r²SCAN gives hexagonal Zr₃IrCu₂Al₃ (P-62m, no. 189) an absorptive part of the interband relative permittivity at 3 eV of 12 and an absorptive part of the interband relative permittivity at 5 eV of 10.
r²SCAN predicts that tetragonal YNiSi₃ (I4mm, no. 107) has an absorptive part of the interband relative permittivity at 3 eV of 20 and an absorptive part of the interband relative permittivity at 5 eV of 11.
r²SCAN predicts that La3AlGe (Fmmm) has an absorptive part of the interband relative permittivity at 0.5 eV of 45, an absorptive part of the interband relative permittivity at 0.75 eV of 41, an absorptive part of the interband relative permittivity at 1 eV of 41, an absorptive part of the interband relative permittivity at 1.25 eV of 31, an absorptive part of the interband relative permittivity at 1.5 eV of 27 and an absorptive part of the interband relative permittivity at 2 eV of 24.
r²SCAN gives rhombohedral Sc₄Pd₂PtAg (R-3m, no. 166) an absorptive part of the interband relative permittivity at 3 eV of 5.1 and an absorptive part of the interband relative permittivity at 5 eV of 12.